LDA gives Ga3 V2 (#12) a theoretical energy band gap of 0.00 eV. TASK predicts that Al1 Ga1 N3 Sc1 (#44) has a theoretical energy band gap of 2.60 eV. HSE06 predicts that Ba1 Pt2 Y1 (#123) (lattice fixed to that of CaYPt$_2$) has a theoretical energy band gap of 0.00 eV. HISS gives Se5 Sn1 Te1 W2 (#8) a theoretical energy band gap of 0.70 eV. HSE06 predicts that Cs2 H4 Mg1 (#139) has a theoretical energy band gap of 3.96 eV. r²SCAN0 predicts that ZrGeO4 (Cmmm) (at 4 GPa) has a theoretical energy band gap of 4.35 eV. HSEsol gives Cu2 Hg1 S1 Sn1 Te3 (#8) (external pressure of 3 GPa) (remark: doubtful) a theoretical energy band gap of 0.57 eV. r2SCAN gives SrTa2O6 (P-31m) a theoretical energy band gap of 4.95 eV. When SrTa2O6 (phase not stated) is measured, the band gap is 4.4 eV (powder).